DFT results

Crystal	System	Method	Result
sulfur–scandium neutral-atom pair in isolation	lowest electronic state found, unrestricted calculation	scalar-relativistic r2SCAN	spin-squared expectation value ⟨S²⟩ at 1.6 Å 0.75; spin-squared expectation value ⟨S²⟩ at 1.8 Å 0.75; spin-squared expectation value ⟨S²⟩ at 2 Å 0.75
niobium–tungsten neutral-atom pair in isolation	lowest electronic state found, unrestricted calculation	scalar-relativistic r2SCAN	spin-squared expectation value ⟨S²⟩ at 0.35 Å 0.77; spin-squared expectation value ⟨S²⟩ at 0.4 Å 3.76; spin-squared expectation value ⟨S²⟩ at 0.45 Å 0.75; spin-squared expectation value ⟨S²⟩ at 0.5 Å 0.75; spin-squared expectation value ⟨S²⟩ at 0.6 Å 0.75; spin-squared expectation value ⟨S²⟩ at 0.7 Å 0.75
beryllium–tellurium neutral-atom pair in isolation	lowest electronic state found, unrestricted calculation	scalar-relativistic r2SCAN	spin-squared expectation value ⟨S²⟩ at 0.9 Å 0.00; spin-squared expectation value ⟨S²⟩ at 1 Å 0.00; spin-squared expectation value ⟨S²⟩ at 1.1 Å 0.00; spin-squared expectation value ⟨S²⟩ at 1.2 Å 0.00; spin-squared expectation value ⟨S²⟩ at 1.3 Å 0.00; spin-squared expectation value ⟨S²⟩ at 1.4 Å 0.00
magnesium–yttrium neutral-atom pair in isolation	lowest electronic state found, unrestricted calculation	scalar-relativistic r2SCAN	spin-squared expectation value ⟨S²⟩ at 0.2 Å 0.75; spin-squared expectation value ⟨S²⟩ at 0.25 Å 0.75; spin-squared expectation value ⟨S²⟩ at 0.3 Å 0.75; spin-squared expectation value ⟨S²⟩ at 0.35 Å 0.75; spin-squared expectation value ⟨S²⟩ at 0.4 Å 0.75; spin-squared expectation value ⟨S²⟩ at 0.45 Å 0.75
neon–palladium neutral-atom pair in isolation	lowest electronic state found, unrestricted calculation	scalar-relativistic r2SCAN	spin-squared expectation value ⟨S²⟩ at 1.8 Å 0.00; spin-squared expectation value ⟨S²⟩ at 2 Å 0.00; spin-squared expectation value ⟨S²⟩ at 2.2 Å 0.01; spin-squared expectation value ⟨S²⟩ at 2.4 Å 0.00; spin-squared expectation value ⟨S²⟩ at 2.6 Å 0.06
bromine–strontium neutral-atom pair in isolation	lowest electronic state found, unrestricted calculation	scalar-relativistic r2SCAN	spin-squared expectation value ⟨S²⟩ at 2.2 Å 0.75; spin-squared expectation value ⟨S²⟩ at 2.4 Å 0.75
an isolated pair of neutral Ne and Al atoms	lowest electronic state found, spin-unrestricted	scalar-relativistic r2SCAN	spin-squared expectation value ⟨S²⟩ at 2.6 Å 0.76; spin-squared expectation value ⟨S²⟩ at 2.8 Å 0.76; spin-squared expectation value ⟨S²⟩ at 3 Å 0.76
iodine–barium neutral-atom pair in isolation	lowest electronic state found, unrestricted calculation	scalar-relativistic r2SCAN	spin-squared expectation value ⟨S²⟩ at 0.35 Å 3.76; spin-squared expectation value ⟨S²⟩ at 0.4 Å 0.75; spin-squared expectation value ⟨S²⟩ at 0.45 Å 0.75; spin-squared expectation value ⟨S²⟩ at 0.5 Å 0.75; spin-squared expectation value ⟨S²⟩ at 0.6 Å 3.76; spin-squared expectation value ⟨S²⟩ at 0.7 Å 0.75
an isolated pair of neutral Ir and Bi atoms	lowest electronic state found, spin-unrestricted	scalar-relativistic r2SCAN	spin-squared expectation value ⟨S²⟩ at 1 Å 2.01; spin-squared expectation value ⟨S²⟩ at 1.1 Å 2.01; spin-squared expectation value ⟨S²⟩ at 1.2 Å 2.01; spin-squared expectation value ⟨S²⟩ at 1.3 Å 2.02; spin-squared expectation value ⟨S²⟩ at 1.4 Å 2.01; spin-squared expectation value ⟨S²⟩ at 1.5 Å 0.00
carbon–copper neutral-atom pair in isolation	lowest electronic state found, unrestricted calculation	scalar-relativistic r2SCAN	spin-squared expectation value ⟨S²⟩ at 0.9 Å 3.75; spin-squared expectation value ⟨S²⟩ at 1 Å 3.75; spin-squared expectation value ⟨S²⟩ at 1.1 Å 3.76; spin-squared expectation value ⟨S²⟩ at 1.2 Å 3.76; spin-squared expectation value ⟨S²⟩ at 1.3 Å 3.77; spin-squared expectation value ⟨S²⟩ at 1.4 Å 3.77
an isolated pair of neutral N and Rb atoms	lowest electronic state found, spin-unrestricted	scalar-relativistic r2SCAN	spin-squared expectation value ⟨S²⟩ at 0.15 Å 2.00; spin-squared expectation value ⟨S²⟩ at 0.2 Å 2.00; spin-squared expectation value ⟨S²⟩ at 0.25 Å 2.01; spin-squared expectation value ⟨S²⟩ at 0.3 Å 0.40; spin-squared expectation value ⟨S²⟩ at 0.35 Å 0.71; spin-squared expectation value ⟨S²⟩ at 0.4 Å 2.00
nickel–lutetium neutral-atom pair in isolation	lowest electronic state found, unrestricted calculation	scalar-relativistic r2SCAN	spin-squared expectation value ⟨S²⟩ at 0.7 Å 3.75; spin-squared expectation value ⟨S²⟩ at 0.8 Å 3.76; spin-squared expectation value ⟨S²⟩ at 0.9 Å 0.79; spin-squared expectation value ⟨S²⟩ at 1 Å 0.80; spin-squared expectation value ⟨S²⟩ at 1.1 Å 0.82; spin-squared expectation value ⟨S²⟩ at 1.2 Å 0.85
aluminum–tin neutral-atom pair in isolation	lowest electronic state found, unrestricted calculation	scalar-relativistic r2SCAN	spin-squared expectation value ⟨S²⟩ at 0.2 Å 0.75; spin-squared expectation value ⟨S²⟩ at 0.25 Å 0.75; spin-squared expectation value ⟨S²⟩ at 0.3 Å 3.76; spin-squared expectation value ⟨S²⟩ at 0.35 Å 0.75; spin-squared expectation value ⟨S²⟩ at 0.45 Å 0.75; spin-squared expectation value ⟨S²⟩ at 0.5 Å 0.76
magnesium–mercury neutral-atom pair in isolation	lowest electronic state found, unrestricted calculation	scalar-relativistic r2SCAN	spin-squared expectation value ⟨S²⟩ at 2 Å 0.00; spin-squared expectation value ⟨S²⟩ at 2.2 Å 0.00; spin-squared expectation value ⟨S²⟩ at 2.4 Å 0.00; spin-squared expectation value ⟨S²⟩ at 2.6 Å 0.00; spin-squared expectation value ⟨S²⟩ at 2.8 Å 0.00; spin-squared expectation value ⟨S²⟩ at 3 Å 0.00
molybdenum–tellurium neutral-atom pair in isolation	lowest electronic state found, unrestricted calculation	scalar-relativistic r2SCAN	spin-squared expectation value ⟨S²⟩ at 0.35 Å 2.02; spin-squared expectation value ⟨S²⟩ at 0.4 Å 2.02; spin-squared expectation value ⟨S²⟩ at 0.45 Å 2.32; spin-squared expectation value ⟨S²⟩ at 0.5 Å 12.02; spin-squared expectation value ⟨S²⟩ at 0.6 Å 2.01; spin-squared expectation value ⟨S²⟩ at 0.7 Å 0.00
an isolated pair of neutral Fe and Te atoms	lowest electronic state found, spin-unrestricted	scalar-relativistic r2SCAN	spin-squared expectation value ⟨S²⟩ at 1.3 Å 6.01; spin-squared expectation value ⟨S²⟩ at 1.4 Å 6.01; spin-squared expectation value ⟨S²⟩ at 1.5 Å 2.07; spin-squared expectation value ⟨S²⟩ at 1.6 Å 6.03; spin-squared expectation value ⟨S²⟩ at 1.8 Å 6.04; spin-squared expectation value ⟨S²⟩ at 2 Å 6.05
gallium–gold neutral-atom pair in isolation	lowest electronic state found, unrestricted calculation	scalar-relativistic r2SCAN	spin-squared expectation value ⟨S²⟩ at 0.35 Å 2.02; spin-squared expectation value ⟨S²⟩ at 0.4 Å 2.02; spin-squared expectation value ⟨S²⟩ at 0.45 Å 2.02; spin-squared expectation value ⟨S²⟩ at 0.5 Å 2.01; spin-squared expectation value ⟨S²⟩ at 0.6 Å 2.01; spin-squared expectation value ⟨S²⟩ at 0.7 Å 2.01
gallium–lutetium neutral-atom pair in isolation	lowest electronic state found, unrestricted calculation	scalar-relativistic r2SCAN	spin-squared expectation value ⟨S²⟩ at 1.4 Å 0.00; spin-squared expectation value ⟨S²⟩ at 1.5 Å 2.02; spin-squared expectation value ⟨S²⟩ at 1.6 Å 2.02; spin-squared expectation value ⟨S²⟩ at 1.8 Å 2.02; spin-squared expectation value ⟨S²⟩ at 2 Å 2.27; spin-squared expectation value ⟨S²⟩ at 2.2 Å 2.23
magnesium–silicon neutral-atom pair in isolation	lowest electronic state found, unrestricted calculation	scalar-relativistic r2SCAN	spin-squared expectation value ⟨S²⟩ at 0.1 Å 2.00; spin-squared expectation value ⟨S²⟩ at 0.125 Å 2.00; spin-squared expectation value ⟨S²⟩ at 0.15 Å 2.00; spin-squared expectation value ⟨S²⟩ at 0.2 Å 0.00; spin-squared expectation value ⟨S²⟩ at 0.25 Å 0.00; spin-squared expectation value ⟨S²⟩ at 0.3 Å 0.00
an isolated pair of neutral C and I atoms	lowest electronic state found, spin-unrestricted	scalar-relativistic r2SCAN	spin-squared expectation value ⟨S²⟩ at 1.1 Å 0.76; spin-squared expectation value ⟨S²⟩ at 1.2 Å 0.76; spin-squared expectation value ⟨S²⟩ at 1.3 Å 0.76; spin-squared expectation value ⟨S²⟩ at 1.4 Å 0.76; spin-squared expectation value ⟨S²⟩ at 1.5 Å 0.76; spin-squared expectation value ⟨S²⟩ at 1.6 Å 0.76
selenium–rhenium neutral-atom pair in isolation	lowest electronic state found, unrestricted calculation	scalar-relativistic r2SCAN	spin-squared expectation value ⟨S²⟩ at 1.4 Å 0.76; spin-squared expectation value ⟨S²⟩ at 1.5 Å 0.76; spin-squared expectation value ⟨S²⟩ at 1.6 Å 0.76; spin-squared expectation value ⟨S²⟩ at 1.8 Å 3.78; spin-squared expectation value ⟨S²⟩ at 2 Å 8.77; spin-squared expectation value ⟨S²⟩ at 2.2 Å 8.79
calcium–indium neutral-atom pair in isolation	lowest electronic state found, unrestricted calculation	scalar-relativistic r2SCAN	spin-squared expectation value ⟨S²⟩ at 1.2 Å 3.77; spin-squared expectation value ⟨S²⟩ at 1.3 Å 0.76; spin-squared expectation value ⟨S²⟩ at 1.4 Å 0.76; spin-squared expectation value ⟨S²⟩ at 1.5 Å 3.75; spin-squared expectation value ⟨S²⟩ at 1.6 Å 3.75; spin-squared expectation value ⟨S²⟩ at 1.8 Å 3.75
krypton–strontium neutral-atom pair in isolation	lowest electronic state found, unrestricted calculation	scalar-relativistic r2SCAN	spin-squared expectation value ⟨S²⟩ at 2.2 Å 0.00; spin-squared expectation value ⟨S²⟩ at 2.4 Å 0.00; spin-squared expectation value ⟨S²⟩ at 2.6 Å 0.00; spin-squared expectation value ⟨S²⟩ at 2.8 Å 0.00; spin-squared expectation value ⟨S²⟩ at 3 Å 0.00; spin-squared expectation value ⟨S²⟩ at 3.25 Å 0.00
lithium–selenium neutral-atom pair in isolation	lowest electronic state found, unrestricted calculation	scalar-relativistic r2SCAN	spin-squared expectation value ⟨S²⟩ at 0.8 Å 0.76; spin-squared expectation value ⟨S²⟩ at 0.9 Å 0.76; spin-squared expectation value ⟨S²⟩ at 1 Å 0.76; spin-squared expectation value ⟨S²⟩ at 1.1 Å 0.75; spin-squared expectation value ⟨S²⟩ at 1.2 Å 0.75; spin-squared expectation value ⟨S²⟩ at 1.3 Å 0.75
an isolated pair of neutral Be and Ti atoms	lowest electronic state found, spin-unrestricted	scalar-relativistic r2SCAN	spin-squared expectation value ⟨S²⟩ at 2.2 Å 6.04
an isolated pair of neutral Ar and Mo atoms	lowest electronic state found, spin-unrestricted	scalar-relativistic r2SCAN	spin-squared expectation value ⟨S²⟩ at 2 Å 12; spin-squared expectation value ⟨S²⟩ at 2.2 Å 12; spin-squared expectation value ⟨S²⟩ at 2.4 Å 12; spin-squared expectation value ⟨S²⟩ at 2.6 Å 12; spin-squared expectation value ⟨S²⟩ at 2.8 Å 12; spin-squared expectation value ⟨S²⟩ at 3 Å 12
an isolated pair of neutral Co and Ag atoms	lowest electronic state found, spin-unrestricted	scalar-relativistic r2SCAN	spin-squared expectation value ⟨S²⟩ at 2.2 Å 2.03
argon–thallium neutral-atom pair in isolation	lowest electronic state found, unrestricted calculation	scalar-relativistic r2SCAN	spin-squared expectation value ⟨S²⟩ at 1.3 Å 0.76; spin-squared expectation value ⟨S²⟩ at 1.4 Å 0.76; spin-squared expectation value ⟨S²⟩ at 1.5 Å 0.76; spin-squared expectation value ⟨S²⟩ at 1.6 Å 0.76; spin-squared expectation value ⟨S²⟩ at 1.8 Å 0.76; spin-squared expectation value ⟨S²⟩ at 2 Å 0.75
silver–tantalum neutral-atom pair in isolation	lowest electronic state found, unrestricted calculation	scalar-relativistic r2SCAN	spin-squared expectation value ⟨S²⟩ at 1.5 Å 6.02; spin-squared expectation value ⟨S²⟩ at 1.6 Å 6.02; spin-squared expectation value ⟨S²⟩ at 1.8 Å 6.02; spin-squared expectation value ⟨S²⟩ at 2 Å 6.02; spin-squared expectation value ⟨S²⟩ at 2.2 Å 6.02; spin-squared expectation value ⟨S²⟩ at 2.4 Å 6.02
fluorine–rubidium neutral-atom pair in isolation	lowest electronic state found, unrestricted calculation	scalar-relativistic r2SCAN	spin-squared expectation value ⟨S²⟩ at 1.6 Å 0.00; spin-squared expectation value ⟨S²⟩ at 1.8 Å 0.00
bromine–tungsten neutral-atom pair in isolation	lowest electronic state found, unrestricted calculation	scalar-relativistic r2SCAN	spin-squared expectation value ⟨S²⟩ at 0.35 Å 0.76; spin-squared expectation value ⟨S²⟩ at 0.4 Å 0.77; spin-squared expectation value ⟨S²⟩ at 0.45 Å 3.75; spin-squared expectation value ⟨S²⟩ at 0.5 Å 0.78; spin-squared expectation value ⟨S²⟩ at 0.6 Å 0.76; spin-squared expectation value ⟨S²⟩ at 0.7 Å 0.76
cadmium–bismuth neutral-atom pair in isolation	lowest electronic state found, unrestricted calculation	scalar-relativistic r2SCAN	spin-squared expectation value ⟨S²⟩ at 2.6 Å 3.76; spin-squared expectation value ⟨S²⟩ at 2.8 Å 3.77